DFT results

crystal  symmetry  theory  r2SCAN gap with the coupling [eV]
Na6SnCl8  Fm-3m  r2SCAN with spin–orbit coupling  3.72
SrRb6Br8  R-3, no. 148  r2SCAN with spin–orbit coupling  4.68
ordered Mg0.5Zn0.5Se  R3m, no. 160  r2SCAN with spin–orbit coupling  2.15
ScMgCsBr6  P312, no. 149  r2SCAN with spin–orbit coupling  3.59
Mo3Te4Se2  P-6m2, no. 187  r2SCAN with spin–orbit coupling  0.27
Cu2AgPSe4  I-42m, no. 121  r2SCAN with spin–orbit coupling  0.50
AlSO5H  C2/c, no. 15  r2SCAN with spin–orbit coupling  6.85
Li5NaF6  C2/m, no. 12  r2SCAN with spin–orbit coupling  9.38
NaLuC2O6  C2/c, no. 15  r2SCAN with spin–orbit coupling  5.31
C34H35N3O2  P1, no. 1  r2SCAN with spin–orbit coupling  3.30
K3In(AsO4)2  C2/m  r2SCAN with spin–orbit coupling  3.50
As4S5  P21/m  r2SCAN with spin–orbit coupling  1.98
SnRbCsSe3  C2/m, no. 12  r2SCAN with spin–orbit coupling  2.11
Ba2SiTe2Se2  P2_1/m, no. 11  r2SCAN with spin–orbit coupling  1.79
Hg2SrRb3F9  P-3m1, no. 164  r2SCAN with spin–orbit coupling  2.56
ZnTeO4  P2/c, no. 13  r2SCAN with spin–orbit coupling  1.50
SrHAsO4·H2O  Pbca  r2SCAN with spin–orbit coupling  4.94
ZnC4O4·2H2O  C2/c  r2SCAN with spin–orbit coupling  4.21
MgBaSiSe4  P2_1/m, no. 11  r2SCAN with spin–orbit coupling  2.03
GaPSe4  C2/c, no. 15  r2SCAN with spin–orbit coupling  1.43
Nb4SnBa6O18  R-3m, no. 166  r2SCAN with spin–orbit coupling  3.75
Ag6MgBr8  Fm-3m  r2SCAN with spin–orbit coupling  1.41
C15H11N3O3  Cc, no. 9  r2SCAN with spin–orbit coupling  1.96
C12H12CrO6  R3c, no. 161  r2SCAN with spin–orbit coupling  3.67